1. BaInIrO6 [P312]: DFT (r2SCAN) net magnetization 0.00 μ_B/atom
2. LaAm4N5 [I4/m]: DFT (r2SCAN) net magnetization 2.40 μ_B/atom
3. KAuPuS3 [Cmcm]: r2SCAN+rVV10 net magnetization 0.00 μ_B/atom
4. Ba3Sc2NpO9 [P-3m1]: DFT (r2SCAN) net magnetization 0.07 μ_B/atom